formula	symmetry	theory	crystal density [g/cm³]	avg. NN distance r_NN [Å]	lattice constant a [Å]	unit-cell parameter c [Å]	mean distance between the lithium site and the 8 closest atoms [Å]
Al2LiSc3	P4/mmm, no. 123	DFT-r2SCAN	2.714	2.930	3.333	10.78	3.061